Computed values

Bi3RhCa in Amm2, orthorhombic was studied in r2SCAN+rVV10, where its mean Bader charge (Ca) equals 1.39 e, its mean Bader charge (Rh) equals -0.76 e and its mean Bader charge (Bi) equals -0.21 e.
Within r2SCAN meta-GGA, GaMn in I4_1/amd, tetragonal is found to have a mean Bader charge (Mn) of 0.31 e and a mean Bader charge (Ga) of -0.31 e.
AlTa4B in P4/mcc, tetragonal was studied in r2SCAN meta-GGA, where its mean Bader charge (Ta) equals 0.47 e and its mean Bader charge (B) equals -1.56 e.
Within r2SCAN meta-GGA, IrRuNbMg in F-43m, cubic is found to have a mean Bader charge (Mg) of 1.61 e, a mean Bader charge (Nb) of 1.40 e, a mean Bader charge (Ru) of -1.08 e and a mean Bader charge (Ir) of -1.93 e.
Within r2SCAN+rVV10, Rb2CeScSe4 in P2/m is found to have a mean Bader charge (Rb) of 0.78 e, a mean Bader charge (Ce) of 1.80 e, a mean Bader charge (Sc) of 1.84 e and a mean Bader charge (Se) of -1.30 e.
ZnPt3Ca2Si4 in P-4m2, tetragonal was studied in r2SCAN meta-GGA, where its mean Bader charge (Ca) equals 1.42 e, its mean Bader charge (Pt) equals -1.90 e, its mean Bader charge (Zn) equals 0.17 e and its mean Bader charge (Si) equals 0.68 e.
Within r2SCAN meta-GGA, SnMg2LaGe in I4mm, tetragonal is found to have a mean Bader charge (La) of 1.43 e, a mean Bader charge (Mg) of 1.48 e, a mean Bader charge (Sn) of -2.11 e and a mean Bader charge (Ge) of -2.28 e.
Within r2SCAN meta-GGA, Y2Co5Zn5 in Pmmm is found to have a mean Bader charge (Y) of 1.69 e, a mean Bader charge (Co) of -0.39 e and a mean Bader charge (Zn) of -0.28 e.
Al2AuCuS4 in I-42m, tetragonal was studied in r2SCAN meta-GGA, where its mean Bader charge (Cu) equals 0.54 e, its mean Bader charge (Au) equals 0.16 e, its mean Bader charge (Al) equals 2.33 e and its mean Bader charge (S) equals -1.34 e.
HfSc3Ag3S8 in C2/m, monoclinic was studied in r2SCAN meta-GGA, where its mean Bader charge (Ag) equals 0.52 e, its mean Bader charge (Sc) equals 1.88 e, its mean Bader charge (Hf) equals 2.28 e and its mean Bader charge (S) equals -1.18 e.
Mg3LaGe2 in C2/m, monoclinic was studied in r2SCAN meta-GGA, where its mean Bader charge (La) equals 1.38 e, its mean Bader charge (Mg) equals 1.32 e and its mean Bader charge (Ge) equals -2.68 e.
K3CO3F in R-3c, rhombohedral was studied in r2SCAN meta-GGA, where its mean Bader charge (K) equals 0.87 e, its mean Bader charge (C) equals 2.29 e, its mean Bader charge (O) equals -1.34 e and its mean Bader charge (F) equals -0.87 e.
Within r2SCAN+rVV10, NO2BrF4 in Pnma, orthorhombic is found to have a mean Bader charge (N) of 1.05 e, a mean Bader charge (Br) of 2.34 e, a mean Bader charge (O) of -0.56 e and a mean Bader charge (F) of -0.57 e.
Within r2SCAN meta-GGA, Mg2Y3La in P4/mmm, tetragonal is found to have a mean Bader charge (La) of 0.01 e, a mean Bader charge (Y) of 0.64 e and a mean Bader charge (Mg) of -0.96 e.
Within r2SCAN meta-GGA, Pd2NiGe4 in R-3m, rhombohedral is found to have a mean Bader charge (Ni) of -0.19 e, a mean Bader charge (Pd) of -0.44 e and a mean Bader charge (Ge) of 0.27 e.
Within r2SCAN+U, V2Ni2EuO8 in R-3, rhombohedral is found to have a mean Bader charge (Eu) of 1.74 e, a mean Bader charge (Ni) of 1.38 e, a mean Bader charge (V) of 2.23 e and a mean Bader charge (O) of -1.12 e.
Cu2Pd6Sb in C2/m, monoclinic was studied in r2SCAN meta-GGA, where its mean Bader charge (Pd) equals -0.21 e, its mean Bader charge (Cu) equals 0.27 e and its mean Bader charge (Sb) equals 0.69 e.
Within r2SCAN meta-GGA, EuFrO2 in P6_3/mmc, hexagonal is found to have a mean Bader charge (Fr) of 0.79 e, a mean Bader charge (Eu) of 1.99 e and a mean Bader charge (O) of -1.39 e.
Within r2SCAN meta-GGA, AgCu7 in Cmmm, orthorhombic is found to have a mean Bader charge (Cu) of 0.03 e and a mean Bader charge (Ag) of -0.18 e.
Sr4AsCl5 in C2/m was studied in r2SCAN+rVV10, where its mean Bader charge (Sr) equals 1.55 e, its mean Bader charge (As) equals -2.00 e and its mean Bader charge (Cl) equals -0.84 e.
Within r2SCAN+rVV10, C8H16Ba2O14 in P-1, triclinic is found to have a mean Bader charge (Ba) of 1.71 e, a mean Bader charge (H) of 0.49 e, a mean Bader charge (C) of 0.85 e and a mean Bader charge (O) of -1.29 e.
CrMg2Lu3S8 in R-3m, rhombohedral was studied in r2SCAN meta-GGA, where its mean Bader charge (Lu) equals 2.00 e, its mean Bader charge (Mg) equals 1.69 e, its mean Bader charge (Cr) equals 1.46 e and its mean Bader charge (S) equals -1.35 e.
Within r2SCAN meta-GGA, Sn2Ga3Mg8 in Cmmm, orthorhombic is found to have a mean Bader charge (Mg) of 1.49 e, a mean Bader charge (Ga) of -2.12 e and a mean Bader charge (Sn) of -2.79 e.
IrNi2Sc3 in P4/mmm, tetragonal was studied in r2SCAN meta-GGA, where its mean Bader charge (Sc) equals 1.54 e, its mean Bader charge (Ni) equals -1.41 e and its mean Bader charge (Ir) equals -1.79 e.
Within r2SCAN meta-GGA, La3Au4Ge2 in C2/m is found to have a mean Bader charge (La) of 1.68 e, a mean Bader charge (Au) of -0.96 e and a mean Bader charge (Ge) of -0.60 e.
La2TeO6 in P321, trigonal was studied in r2SCAN meta-GGA, where its mean Bader charge (La) equals 2.23 e, its mean Bader charge (Te) equals 3.42 e and its mean Bader charge (O) equals -1.32 e.
Within r2SCAN+rVV10, FeKP in P4/nmm, tetragonal is found to have a mean Bader charge (K) of 0.58 e, a mean Bader charge (Fe) of 0.57 e and a mean Bader charge (P) of -1.15 e.
Within r2SCAN+U, YUSi2O8 in I-4m2 is found to have a mean Bader charge (Y) of 2.32 e, a mean Bader charge (U) of 3.03 e, a mean Bader charge (Si) of 3.31 e and a mean Bader charge (O) of -1.50 e.
Within r2SCAN meta-GGA, RhZn5 in Immm is found to have a mean Bader charge (Rh) of -0.71 e and a mean Bader charge (Zn) of 0.14 e.
NiP2S6 in C2, monoclinic was studied in r2SCAN+rVV10, where its mean Bader charge (Ni) equals 0.77 e, its mean Bader charge (P) equals 1.25 e and its mean Bader charge (S) equals -0.55 e.
Within r2SCAN meta-GGA, RbBrO3 in R3m, rhombohedral is found to have a mean Bader charge (Rb) of 0.89 e, a mean Bader charge (Br) of 2.11 e and a mean Bader charge (O) of -1.00 e.
ordered K0.5Na0.5OH in I4/mcm, tetragonal was studied in r2SCAN meta-GGA, where its mean Bader charge (K) equals 0.83 e, its mean Bader charge (Na) equals 0.87 e, its mean Bader charge (O) equals -1.36 e and its mean Bader charge (H) equals 0.50 e.